{"formula": "amorphous ternary oxide containing indium and gallium in a mole ratio of 1 to 1", "case": "O vacancy (charge +1)", "xc": "LAK on r2SCAN geometries", "remark": "not checked against measurements; a learned potential made the glass; such forms are almost never the stable ones; some sites may ionize in a larger cell; some sites aren't minima in HSE06", "rms width of the whole ESR spectrum from In, Ga and H hyperfine splittings (mean of 26 sites) [mT]": 225.2, "σ of the entire EPR pattern (In, Ga and H hfs), min of 26 sites [mT]": 48.1, "rms width of the whole ESR spectrum from In, Ga and H hyperfine splittings (largest of 26 sites) [mT]": 806.5, "1σ spread over 26 sites in the rms width of the full EPR spectrum due to In, Ga and H hyperfine splittings [mT]": 202.8}
{"formula": "the gas-phase reaction SiCl(CH3)3 + SiH3NHSiH3 → Si(CH3)3(N(SiH3)2) + HCl", "case": "second reactant: a molecular model of an imide bridge; surface modeled: silicon nitride", "xc": "transition-state theory with Eckart tunneling on PBE0-D3(BJ)//ωB97X-D3(BJ)", "remark": "not checked against measurements", "log10 rate constant (cm3 molecule-1 s-1, 100 °C, high-P limit)": -32.9, "log10 rate constant (cm3 molecule-1 s-1, 200 °C, high-P limit)": -29.3, "log10 rate constant (cm3 molecule-1 s-1, 300 °C, high-P limit)": -26.9, "log10 rate constant (cm3 molecule-1 s-1, 400 °C, high-P limit)": -25.2}
{"formula": "neutral F atom interacting with a neutral Ni atom in vacuum", "case": "lowest electronic state found, classical scattering by the repulsive part of the potential, by centre-of-mass energy", "xc": "scalar-relativistic ωB97M-V", "remark": "not checked against measurements", "σm at 100 eV [Å²]": 2.25, "σm at 300 eV [Å²]": 1.29, "σm at 1000 eV [Å²]": 0.633, "σm at 3000 eV [Å²]": 0.290}
{"formula": "IrAl", "sg": "Pm3̄m", "case": "isolated [110] wire in vacuum, 0.49 nm in diameter,, 6 atoms per repeat, as Al3Ir3, 300 K, current along the wire", "xc": "PBEsol on rescaled r2SCAN geometries", "remark": "not checked against measurements; functionals differ widely on its moments; its moments gain little, and may vanish with more k-points; gapped, so only thermal carriers conduct and the value is very unsure", "Sharvin conductance [G₀]": 1.68, "area-normalized ballistic conductance [×10¹⁵ S/m²]": 0.686, "ratio of ballistic conductance per cross-sectional area to that of the bulk": 2.14, "σ/σ_bulk (same constant τ)": 0.984}
{"formula": "neutral K atom interacting with a neutral Ga atom in vacuum", "case": "lowest electronic state found, head-on collision, by centre-of-mass energy", "xc": "scalar-relativistic LDA", "remark": "not checked against measurements", "minimum approach distance at an energy of 1000 eV [Å]": 0.517, "minimum approach distance at an energy of 3000 eV [Å]": 0.3463}
{"formula": "low-density a-InGaZnO₄ model with ρ = 4.75 g·cm⁻³", "case": "Ga atom (neighbours O at 1.83, 1.84 and 1.84 Å; H at 1.60 Å; nearest metal Zn at 2.94 Å; 1.6 Å from the defect) at an O vacancy holding one H (charge -1; as H on metal; the missing O was bonded to 1 Ga and 3 Zn; nearest metals Ga at 1.7 Å, Zn at 1.8 Å, Zn at 2.1 Å, Ga at 3.7 Å and In at 3.7 Å)", "xc": "HSE06 ΔSCF on r2SCAN geometries", "remark": "not checked against measurements; a learned potential made the glass; it may ionize in a larger cell; metals trap two of the electrons, and in HSE06 such forms are almost never as stable as charge +1; without the cell's charged background, about 0.2 eV higher per unit of positive charge", "core-electron binding energy shift ΔCEBE of Ga 2p from the Ga mean in the defect-free film [eV]": 0.07}
{"formula": "HfSi₂", "sg": "Cmcm", "case": "stoichiometric crystal", "xc": "RPBE + transition-state theory with r2SCAN vibrations", "remark": "the same calculation in r2SCAN missed its lab check on diffusion in compounds; a lower path may exist", "Ea of the formula-unit net-transport diffusivity (not tracer) at 300 °C, ∥ b [eV]": 5.65, "lg(D∥b/(cm²/s)) for net, non-tracer transport of complete formula units, T = 100 °C": -75.1, "lg(D∥b/(cm²/s)) for net, non-tracer transport of complete formula units, T = 300 °C": -48.5, "lg(D∥b/(cm²/s)) for net, non-tracer transport of complete formula units, T = 400 °C": -41.1}
{"formula": "polar o-Hf₀.₅Zr₀.₅O₂ with 18.8% of the cations replaced by In and 4.69% of the O sites left vacant as compensation", "case": "stress-free, one quasi-random Hf13Zr13In6O61 cell, uniform polarization reversal with the polar and spacer layers swapping roles", "xc": "r2SCAN+rVV10", "remark": "the polar phase is strongly distorted; a more distorted form of the stress-free polar phase is lower", "average anion displacement relative to the cations [Å]": 0.435, "effective charge of an anion over its travel [e]": -1.94}
{"formula": "an isolated pair of neutral Cu and W atoms", "case": "lowest electronic state found, spin-unrestricted", "xc": "scalar-relativistic r2SCAN", "expectation value of the total spin-squared operator S² at r = 0.8 Å": 3.77, "expectation value of the total spin-squared operator S² at r = 0.9 Å": 3.77, "expectation value of the total spin-squared operator S² at r = 1 Å": 3.78, "expectation value of the total spin-squared operator S² at r = 1.1 Å": 8.76, "expectation value of the total spin-squared operator S² at r = 1.2 Å": 8.76, "expectation value of the total spin-squared operator S² at r = 1.3 Å": 8.77}
{"formula": "disordered RuO2 layer on Ru(0001), with 3.8 OH per nm² (a model of ruthenium's native oxide) versus amorphous SiO2 with 4.1 OH per nm²", "case": "initial uptake of RuO4 with no inhibitor, precursor at 10 Pa", "xc": "transition-state theory on rev-vdW-DF2//r2SCAN+rVV10 (no better than guessing on published processes)", "remark": "this method missed its lab check on sticking probabilities; first steps on ideal surfaces, not a film's selectivity; one patch of a glass that a learned potential made; the limits are for a further step that takes 1 s or no time; the slab has a lower form; this approach missed its lab check on selectivity; uptake on oxidised Ru may be too high", "lower limit of log10 of the uptake rate on oxidised Ru over that on SiO₂ at 150 °C": 12.2, "lower limit of log10 of the uptake rate on oxidised Ru over that on SiO₂ at 250 °C": 10.5, "lower limit of log10 of the uptake rate on oxidised Ru over that on SiO₂ at 350 °C": 6.9, "log10 of the oxidized-Ru/SiO₂ uptake rate ratio, upper limit, at 150 °C": 24.7, "log10 of the oxidized-Ru/SiO₂ uptake rate ratio, upper limit, at 250 °C": 22.9, "log10 of the oxidized-Ru/SiO₂ uptake rate ratio, upper limit, at 350 °C": 21.9}
{"formula": "YAl₃N₄", "sg": "Cm", "case": "point defect Zn_Al, an ordered alloy, on the 2a site with 4 N neighbours at a mean 1.96 Å", "xc": "DFT (r2SCAN)", "remark": "this charge state isn't settled", "net atomic charge of Zn from Bader analysis, defect charge state +3 [e]": 1.02, "net atomic charge of Zn from Bader analysis, defect charge state 0 [e]": 1.03, "net atomic charge of Zn from Bader analysis, defect charge state -1 [e]": 1.02}
{"formula": "layer of F adatoms on the Al-terminated (110) surface of Al₃Ti", "case": "1.4 nm² cell", "xc": "rev-vdW-DF2", "remark": "the surface itself rearranges; lies above a mixture of thinner and denser layers in rev-vdW-DF2", "surface work function at 6.4 adsorbates/nm² [eV]": 4.56, "mean Bader charge per adsorbate at 6.4 per nm² [e]": -0.95, "surface work function at 8.6 adsorbates/nm² [eV]": 4.51, "mean Bader charge per adsorbate at 8.6 per nm² [e]": -0.95, "surface work function at 10.7 adsorbates/nm² [eV]": 4.51, "mean Bader charge per adsorbate at 10.7 per nm² [e]": -0.94}
{"formula": "layer of F adatoms on the Si-terminated (111) surface of CoSi₂", "case": "1.12 nm² cell", "xc": "optB88-vdW//rev-vdW-DF2", "remark": "not checked against measurements; the surface itself rearranges; may be far too high, as forms that rebuild the surface were set aside", "ΔEf per adsorbate at 16.1 nm^-2 vs. F₂(g), mean [eV]": -3.80, "ΔEf per adsorbate at 17.0 nm^-2 vs. F₂(g), mean [eV]": -3.76}
{"formula": "CH₃ adsorbate on non-crystalline SiO₂ with an areal density of 4.1 OH groups per nm²", "case": "coverage 0.69 per nm², intact", "xc": "rev-vdW-DF2//r2SCAN+rVV10", "remark": "the same calculation in r2SCAN+rVV10 missed its lab check; one small patch, and a learned potential made the glass; the surface is metastable, as it has a lower form", "E_slab+ads − E_slab − E_ads,free [eV]": -0.13}
{"formula": "clean (001)-oriented slab of monoclinic WO₃", "case": "etch step HF(g) → F (on 1 W) + H (on 1 O) (HF splitting its H-F bond, starting over W and O), 1.08 nm² cell", "xc": "transition-state theory on r2SCAN+rVV10", "remark": "not checked against measurements", "log10 of the reaction rate per free site (s⁻¹) from the gas at 1 Torr and 250 °C": 4.8, "log10 of the reaction rate per free site (s⁻¹) from the gas at 1 Torr and 600 °C": 3.8, "base-10 logarithm of the forward rate constant in s⁻¹ at 25 °C, with the adsorbed state as the initial state": 3.6, "base-10 logarithm of the forward rate constant in s⁻¹ at 250 °C, with the adsorbed state as the initial state": 7.6, "base-10 logarithm of the forward rate constant in s⁻¹ at 600 °C, with the adsorbed state as the initial state": 9.7}
{"formula": "Rh", "sg": "Fm3̄m", "case": "(100) slab, unreconstructed", "xc": "RPBE on rescaled PBEsol geometries", "remark": "not checked against measurements", "surface energy γ [J m⁻²]": 2.15}
{"formula": "F on O's site in amorphous In-Ga-Zn oxide (In:Ga:Zn = 1:4:1)", "case": "at an O site originally bonded to Ga at 1.81 Å, Ga at 1.91 Å, In at 2.12 Å", "xc": "DFT (r2SCAN)", "remark": "a learned potential made the glass; not checked against measurements; one site in one model", "reaction energy for filling the oxygen vacancy with ½F₂ (charge state 0 → +1, Fermi level at the CBM, negative if favorable) [eV]": -5.21, "reaction energy for filling the oxygen vacancy with ½F₂ (charge state +2 → +1, Fermi level at the CBM, negative if favorable) [eV]": -4.13}
{"formula": "Ru(0001) at a terrace loading of 4.0 Cl/nm²", "case": "etch step *RuO + *Cl → RuOCl(g) (the Ru is an adatom, and takes Cl from the terrace), 1.01 nm² cell", "xc": "RPBE//r2SCAN+rVV10", "remark": "not checked against measurements; a higher saddle may lie on the way", "Ea [eV]": 0.41}
{"formula": "rutile SnO₂", "case": "Ga_Sn-Hᵢ complex, charge 0, atom: O with 1 Ga at 2.02 Å and 2 Sn at 2.05 to 2.06 Å, 2.0 Å from the defect", "xc": "r2SCAN ΔSCF", "remark": "such values missed their lab check", "ΔEB(O 1s) relative to the perfect crystal [eV]": -0.39, "initial-state term of ΔEB(O 1s) (defective minus perfect crystal) [eV]": -0.35, "screening contribution to the O 1s binding-energy shift with respect to the pristine crystal [eV]": -0.04}
{"formula": "dissociation of an isolated GaH₂(OH) molecule into GaH(OH) and H⁻ upon capture of a free electron", "xc": "PBE0-D3(BJ)//ωB97X-D3(BJ)", "remark": "not checked against measurements", "0 K thermochemical threshold energy [eV]": 2.62}
{"formula": "Ba-doped SrTiO₃ perovskite (3 Ba replacing Sr per 4 f.u.)", "case": "lowest arrangement found, (001) film at 0% biaxial strain, space group Pm, pseudocubic axes a ≤ b", "xc": "DFT-PBEsol", "remark": "the same calculation in PBEsol on the r2SCAN+rVV10 structure missed its lab check; for one orientation of the dopants", "ε∞,aa": 6.06, "high-frequency dielectric constant along b": 6.06, "optical permittivity ε∞ along c": 6.09}
{"formula": "Nb", "sg": "Im3̄m", "case": "isolated [111] wire in vacuum, 0.57 nm in diameter,, 4 atoms per repeat, 300 K, current along the wire", "xc": "PBEsol on rescaled r2SCAN geometries", "remark": "not checked against measurements", "G_ball (ΔEF = -0.2 eV) [G₀]": 4.32, "G_ball (ΔEF = -0.1 eV) [G₀]": 4.77, "G_ball (ΔEF = +0.1 eV) [G₀]": 5.41, "G_ball (ΔEF = +0.2 eV) [G₀]": 5.77}
{"formula": "a-InGaZnO (In:Ga:Zn = 2:2:1)", "case": "H atom (of a hydroxyl; nearest O at 0.963 and 2.36 Å; its O has In at 2.14 Å (which has 6 O), In at 2.15 Å (5 O)) at interstitial H (charge -1; as a hydroxyl; nearest metals In at 2.6 Å, In at 2.6 Å, In at 2.8 Å, Zn at 3.1 Å and In at 3.2 Å)", "xc": "HSE06 on r2SCAN geometries", "remark": "such values missed their lab check, which had only other elements; a learned potential made the glass; metals trap two of the electrons, and in HSE06 such forms are almost never as stable as charge +1; includes a lasting rearrangement of the glass", "²H quadrupolar coupling constant (C_Q) [MHz]": 0.313, "η (EFG)": 0.03}
{"formula": "a-InGaZnO (In:Ga:Zn = 1:1:2)", "case": "36 Zn atoms, defect-free, quenched sample 5", "xc": "DFT (r2SCAN)", "remark": "not checked against measurements; a learned potential made the glass", "one-sigma scatter of initial-state 1s BE shifts among Zn atoms [eV]": 0.31, "minimum initial-state Zn 1s binding energy shift relative to the mean [eV]": -0.59, "highest initial-state Zn 1s binding energy minus the mean for the same atoms [eV]": 0.72}
{"formula": "alpha-GeTe", "sg": "R3m", "case": "Ta on Ge's site", "xc": "r2SCAN+rVV10", "remark": "this charge state isn't settled", "shortest Ta–Ge bond length, q = -1 [Å]": 2.67, "Ta dopant offset from the lattice site at q = -1 [Å]": 2.82}
{"formula": "clean (0001) face of Al₂O₃ in the alpha phase", "case": "surface O atom (bonded to 3 Al, and to Zr of the adsorbate; 0.1 Å below the adsorbate-free surface's top heavy atom; O-Al 1.79 to 2.00 Å, O-adsorbate Zr 2.31 Å) beside intact adsorbed ZrCl4, coverage 0.73 per nm²", "xc": "HSE06 ΔSCF on r2SCAN+rVV10 geometries", "remark": "its lab check passed, but had no case like this", "EB(O 1s) (adsorbate-free surface E_vac = 0, calibrated to one experimental line) [eV]": 536.09, "O 1s binding energy shift relative to the substrate peak [eV]": 0.85}
{"formula": "the gas-phase ion-pair formation e⁻ + TiH4 → TiH3⁺ (rearranged) + H⁻ + e⁻", "xc": "PBE0-D3(BJ)//ωB97X-D3(BJ)", "remark": "not checked against measurements", "0 K thermochemical threshold energy [eV]": 8.65}
{"formula": "Al3Zr", "sg": "Pm-3m", "case": "interstitial Zr", "xc": "RPBE + transition-state theory with r2SCAN vibrations", "remark": "the same calculation in r2SCAN missed its lab check on diffusion in compounds", "log10 Dd (Dd in cm²/s, diffusivity of the defect itself, T = 300 °C)": -17.1}
{"formula": "clean W(110)", "case": "MoCl5 adsorbed on a full inhibitor layer of butylphosphonic acid (bound by BuPO3H2 → PC4H10O3* + ½ H2; 5.4 per nm²), 1.48 nm² cell, gas at 10 Pa", "xc": "transition-state theory on optB88-vdW//r2SCAN+rVV10", "remark": "not checked against measurements; each molecule is taken to wait as the bound ion; the adsorbed precursor is ionized, so this holds only at about one per cell; with estimated vibrations", "base-10 logarithm of the equilibrium fractional coverage of the intact adsorbate at 400 °C, without reactions": -0.1}
{"formula": "Al(C2H5)3Cl adsorbed on Al-terminated θ-CuAl2(001)", "xc": "optB88-vdW//rev-vdW-DF2", "remark": "the same calculation in rev-vdW-DF2 missed its lab check", "formation energy referenced to solid Al and gas-phase CH₄, HCl and H₂ [eV]": 1.21}
{"formula": "fcc Cu Σ17(410)[001] STGB with a solute In atom", "case": "one solute atom per 0.79 nm²", "xc": "DFT-PBEsol", "remark": "the same calculation in r2SCAN missed its lab check", "minimum segregation energy over all sites, relative to a substitutional site in bulk Cu (negative if bound) [eV]": -1.16}
{"formula": "neutral Zr atom interacting with a neutral Os atom in vacuum", "case": "lowest electronic state found, relative to the separate atoms", "xc": "scalar-relativistic MP2", "remark": "not checked against measurements", "interatomic potential energy U(r) at r = 0.7 Å [eV]": 1057.8, "interatomic potential energy U(r) at r = 0.9 Å [eV]": 371.8, "interatomic potential energy U(r) at r = 1 Å [eV]": 221.2}